r²SCAN predicts that Sc8C3S4F [R-3m] has an interband ε2 (0.5 eV) of 22, an interband ε2 (0.75 eV) of 11, an interband ε2 (1 eV) of 6.5, an interband ε2 (1.25 eV) of 5.6, an interband ε2 (1.5 eV) of 4.4 and an interband ε2 (2 eV) of 3.9. r²SCAN gives orthorhombic Zn₄Ti [Imma, #74] a volume of 14.6 Å³ per atom. r2SCAN+U shifted to the HSE06 gap gives Ti3VO8 [C222] an onset of direct absorption at 1 per μm of 2.84 eV, a calculated onset above band gap of 0.25 eV, an onset of direct absorption at 10 per μm of 4.50 eV, a direct absorption at 589 nm of 0.00 per μm and an efficiency of an ideal solar cell 0.5 μm thick by direct absorption of 4.7 %. r2SCAN+rVV10 gives rhombohedral nickel thiophosphate [R3̄, #148] a field gradient Vzz (S) of 17.5 ×10²¹ V/m², a field gradient's asymmetry (S) of 0.06, a quadrupole coupling size (S) of 29.3 MHz and a highest NQR line (S) of 14.7 MHz. r²SCAN gives tetragonal CuPd₃Sr₂Ge₄ [P4̄m2, #115] a quadrupole coupling size (Cu) of 5.46 MHz and a highest NQR line (Cu) of 2.73 MHz. r²SCAN gives tetragonal ZrInTe [P4/nmm, #129] a reflectance (450 nm) of 43 %, a reflectance (550 nm) of 39 %, a reflectance (633 nm) of 37 % and a reflectance (650 nm) of 37 %. r2SCAN+rVV10 gives triclinic TlSeS₂ [P1, #1] a band centre from the valence band top (filled shells, S 3p) of -3.86 eV. r²SCAN predicts that tetragonal Ga₂ScY₂ [P4/mbm, #127] has a bulk modulus of 72 GPa. r²SCAN predicts that SrPtAl2Ge [I4mm] has a mean Bader charge (Sr) of 1.38 e, a mean Bader charge (Pt) of -3.00 e, a mean Bader charge (Al) of 1.72 e and a mean Bader charge (Ge) of -1.82 e. r²SCAN gives Mg2Au4ZnAl [R-3m] a bulk modulus of 112 GPa. r2SCAN+U predicts that monoclinic CuY₂B₄O₁₀ [P2₁/c, #14] has a site moments (Cu) of 0.71 μB. r2SCAN+rVV10 gives monoclinic La₄Sb₂PS [P2/m, #10] a permittivity at 633 nm (ε1) of 7.7 and a permittivity at 633 nm (ε2) of 7.4. HSE06 predicts that Rb2Zn2TeO6 [C2/m] has a calculated band gap of 3.92 eV. r²SCAN gives Y2RuAg [Fm-3m] a unscreened plasma energy of free electrons of 5.02 eV, a lowest plasmon of 10.04 eV, a plasmonic quality −ε1/ε2 at 633 nm of 0.30, a sunlight absorbed by an opaque piece of 41 %, a daylight through a 10 nm film of 30 % and a mean interband ε2 from 800 to 2500 nm of 29. r2SCAN+U+rVV10 predicts that trigonal Mn₂GeI₆ [P3̄1m, #162] has an electron density of states mass of 3.1 m_e, an effective density of conduction states at 300 K of 1.4e+20 per cm³, a distance to the next conduction band of its spin of 0.00 eV, a hole mass of 1.6 m_e, a hole density of states mass of 2.4 m_e and an effective density of valence states at 300 K of 9.4e+19 per cm³. r2SCAN+rVV10 gives triclinic C₁₅H₁₆BrNO₅ [P1̄, #2] a field gradient Vzz (N) of -3.38 ×10²¹ V/m², a field gradient's asymmetry (N) of 0.13, a quadrupole coupling size (N) of 1.67 MHz, a highest NQR line (N) of 1.31 MHz, a field gradient Vzz (Br) of 72.3 ×10²¹ V/m² and a field gradient's asymmetry (Br) of 0.08. r2SCAN+rVV10 gives monoclinic RhS₄ [P2₁/c, #14] a resistivity times mean free path along worst axis of 108 ×10⁻¹⁶ Ω m². r²SCAN predicts that trigonal strontium borophosphate [P3₁21, #152] has an energy above hull of 0.0 meV/atom, a cohesive energy of 6.10 eV/atom and a density of 3.75 g/cm³. Experimentally, it has a density of 3.77 g/cm³ (trigonal, experimental density). r²SCAN predicts that tetragonal IrBa₂O₄ [I4/mmm, #139] has a permittivity at 633 nm (ε1) of 5.1 and a permittivity at 633 nm (ε2) of 0.45. r2SCAN+U gives cubic MoKRb₂F₆ [Fm3̄m, #225] a shear modulus of 14.7 GPa, a Young's modulus of 39.2 GPa, a Poisson ratio of 0.33, a density of 3.72 g/cm³, a hydrostatic bulk modulus of 39.4 GPa and a universal anisotropy index of 5.6. As measured, it has a density of 3.92 g/cm³ (elpasolite, powder). r²SCAN predicts that orthorhombic ZnPt₂Ca₂ [Immm, #71] has a shear modulus of 37.4 GPa, a Young's modulus of 98.2 GPa, a Poisson ratio of 0.31, a density of 8.53 g/cm³, a hydrostatic bulk modulus of 84.9 GPa and a universal anisotropy index of 0.44. r2SCAN+rVV10 predicts that monoclinic SnSbTe₄ [C2/m, #12] has an elastic constant (C46) of -11.2 GPa. r²SCAN gives tetragonal BeLi₂Cl₄ [I4̄2m, #121] a distance to the next valence band of 0.07 eV. r²SCAN gives tetragonal NiDyB₄ [I4/mmm, #139] a plasma frequency of 2.79 eV, a rms Fermi velocity of 3.26 ×10⁵ m/s, a resistivity times mean free path of 22.7 ×10⁻¹⁶ Ω m², a lowest plasma frequency of 2.75 eV, a highest plasma frequency of 2.86 eV and a resistivity times mean free path along best axis of 21.5 ×10⁻¹⁶ Ω m².